Simulation summary

Formula; System; Functional; Remark; Frequency of the highest harmonic H mode [cm^-1]; QTAIM charge of H [e]
H_i in amorphous InGaZnO4 generated with a cooling rate of 270 K/ps; defect charge -1, Ga–H bond of 1.59 Å, H to nearest O 2.41 Å; DFT-r2SCAN; "a learned potential made the glass; this method's wavenumbers just missed their lab check"; 1759; -0.43
H-occupied O vacancy in amorphous In-Ga oxide with In:Ga = 1:1; q = -1, H–In = 1.82 and 2.44 Å, nearest O at 2.49 Å from H; DFT-r2SCAN; "a learned potential made the glass; this method's wavenumbers just missed their lab check"; 1501; -0.48
H at an interstitial site in amorphous In-Ga-Zn oxide (In:Ga:Zn = 4:1:1 at. ratio); defect charge state -1, H environment: 3 bonded In (1.84, 2.11, 2.41 Å), nearest O (2.45 Å); DFT-r2SCAN; "a learned potential made the glass; this method's wavenumbers just missed their lab check"; 1488; -0.46
O vacancy occupied by a single H atom in amorphous In-Ga-Zn-O (In:Ga:Zn = 2:3:1); q = +1, H–In = 1.91 and 2.06 Å, nearest O at 2.55 Å from H; DFT-r2SCAN; "a learned potential made the glass; this method's wavenumbers just missed their lab check"; 1232; -0.48
H-occupied O vacancy in amorphous Ga-Zn oxide with Ga:Zn = 1:2; q = +1, d(H–Ga) = 1.66 Å, d(H–Zn) = 1.76 Å, d_min(H···O) = 2.64 Å; DFT-r2SCAN; "a learned potential made the glass; this method's wavenumbers just missed their lab check"; 1644; -0.44
H-occupied O vacancy in amorphous Ga-Zn oxide with Ga:Zn = 1:5; q = +1, H–Zn = 1.66 and 1.67 Å, nearest O at 2.71 Å from H; DFT-r2SCAN; "a learned potential made the glass; this method's wavenumbers just missed their lab check"; 1632; -0.44
O vacancy occupied by a single H atom in amorphous In-Ga-Zn-O (In:Ga:Zn = 1:2:1); q = -1, H–In = 1.75 and 2.29 Å, nearest O at 2.56 Å from H; DFT-r2SCAN; "a learned potential made the glass; this method's wavenumbers just missed their lab check"; 1648; -0.42
H at an interstitial site in amorphous In-Ga-Zn oxide (In:Ga:Zn = 5:1:3 at. ratio); q = -1, d(H–Zn) = 1.62 Å, d(H–In) = 1.89 Å, d_min(H···O) = 2.71 Å; DFT-r2SCAN; "a learned potential made the glass; this method's wavenumbers just missed their lab check"; 1788; -0.43